DFT results

DFT (r2SCAN) predicts that MnRh14Cu (P4/mmm) has a states at the Fermi level per eV per atom of its element (Mn 3d) of 0.53, a states at the Fermi level per eV per atom of its element (Rh 4d) of 1.28 and a states at the Fermi level per eV per atom of its element (Cu 3d) of 0.58.